{"compound": "CaZn2Cu3", "space_group": "Cmmm, No. 65", "method": "r2SCAN meta-GGA", "remark": "doubtful", "ΔE_mix vs. P6/mmm CaZn5 and P6/mmm CaCu5 [meV atom⁻¹]": -27.45}